TiPdPt₂Si₃Ge (Pm) by r²SCAN (remark: doubtful: it includes the strain energy of another functional's geometry) → mixing energy relative to TiPt₃Si₃Ge and TiPd₃Si₃Ge in the Pm structure -11.76 meV atom⁻¹